V11Cr (Cmmm, no. 65) by PBEsol (remark: without LO-TO splitting) -> highest phonon wavenumber at q = 0 (without LO–TO splitting) 281 cm^-1